Calculated properties

| crystal | system | functional | remark | apparent activation barrier, referenced to the gas-phase reactant [eV] |
|---|---|---|---|---|
| transfer of one hydrogen atom from CH3OH* to the surface, leaving CH2OH*, on Mo(321) initially covered with 2.4 Cp rings/nm² | 1.67 nm² cell | optB88-vdW//rev-vdW-DF2 | the same calculation in rev-vdW-DF2 missed its lab check on clean surfaces' barriers; the layer has a lower arrangement that the search missed; any barrier to entering the layer is left out | 0.21 |
| reaction Ir(C2H4)2(Cp)* → Ir(C2H4)2* + (Cp)* on Ir(111) precovered with 5.0 O per nm² | 1.61 nm² cell | RPBE//rev-vdW-DF2 | any barrier to entering the layer is left out; the saddle is mainly another motion than the bond's breaking | 2.01 |